First-principles data

When Li4RhSbO6 in C2, #5 is calculated with r2SCAN, the constant-volume specific heat capacity at 298 K is 0.649 J g⁻¹ K⁻¹.